LO phonon: theory against experiment

### zinc-blende CuCl (F-43m)
| source | value | notes |
|---|---|---|
| LDA | 217 cm⁻¹ | calculated |
| PBEsol | 200 cm⁻¹ | calculated |
| PBE | 175 cm⁻¹ | calculated |
| measured | 220 cm⁻¹ | - |
| measured | 25.9 meV, or 209 cm⁻¹ | zincblende, 4 K |

### B2 CsI
| source | value | notes |
|---|---|---|
| PBEsol | 86.7 cm⁻¹ | calculated |
| PBE0 | 81.7 cm⁻¹ | calculated |
| LDA | 93.8 cm⁻¹ | calculated |
| measured | 85 cm⁻¹ | CsCl type, infrared reflectivity oscillator fit |
| measured | 90 cm⁻¹ | CsCl type |

### B1 BaO
| source | value | notes |
|---|---|---|
| r²SCAN | 404 cm⁻¹ | calculated |
| PBE | 383 cm⁻¹ | calculated |
| LDA | 405 cm⁻¹ | calculated |
| measured | 13.02 THz, or 434.3 cm⁻¹ | rock salt, 300 K, inelastic neutron scattering |

### B1 SrO
| source | value | notes |
|---|---|---|
| LDA | 473 cm⁻¹ | calculated |
| r²SCAN | 470 cm⁻¹ | calculated |
| PBEsol | 459 cm⁻¹ | calculated |
| measured | 14.47 THz, or 482.7 cm⁻¹ | rock salt, 300 K, inelastic neutron scattering |
| measured | 480 cm⁻¹ | rocksalt |
| measured | 487 cm⁻¹ | approximate, from high-frequency cut-off, second-order Raman |

### rock-salt MgO
| source | value | notes |
|---|---|---|
| HSE06 | 722 cm⁻¹ | calculated |
| PBE0 | 723 cm⁻¹ | calculated |
| LDA | 715 cm⁻¹ | calculated |
| measured | 718 cm⁻¹ | cubic, 298 K |

### CsCl-type TlCl
| source | value | notes |
|---|---|---|
| HSE06 | 155 cm⁻¹ | calculated |
| PBEsol | 160 cm⁻¹ | calculated |
| r²SCAN | 161 cm⁻¹ | calculated |
| measured | 158 cm⁻¹ | infrared reflectivity oscillator fit |
| measured | 159 cm⁻¹ | - |

### cubic BAs (F-43m)
| source | value | notes |
|---|---|---|
| PBEsol | 695 cm⁻¹ | calculated |
| r²SCAN | 699 cm⁻¹ | calculated |
| PBE0 | 724 cm⁻¹ | calculated |
| measured | 714 cm⁻¹ | zinc blende, Raman scattering |

### CsCl-type CsBr
| source | value | notes |
|---|---|---|
| r²SCAN | 109 cm⁻¹ | calculated |
| LDA | 118 cm⁻¹ | calculated |
| PBE0 | 104 cm⁻¹ | calculated |
| measured | 114 cm⁻¹ | - |
| measured | 113 cm⁻¹ | CsCl type |
| measured | 112 cm⁻¹ | infrared reflectivity oscillator fit |
| measured | 116 cm⁻¹ | - |